Simulation summary

- rhombohedral Ag3Ir2 (R-3m): DFT (r2SCAN) density ρ 14.95 g cm⁻³, mean nearest-neighbour distance 2.754 Å, lattice constant a 2.754 Å, unit-cell edge length c 35.93 Å, average distance from the Ir site to its 12 nearest neighbors 2.810 Å
- BeZn3Te4 (P-43m), +3% biaxial strain in the (001) plane: DFT (PBEsol) (remark: without LO-TO splitting) ω_max(Γ) 411 cm-1
- monoclinic Ag2Rb3KSb2 (Pm): DFT (r2SCAN) E_f -0.49 eV/atom
- cubic Zn4OTe3 (P-43m), -1.5% biaxial strain parallel to (001): hybrid DFT (HSE06) (remark: without LO-TO splitting) ω_max(Γ) 344 cm-1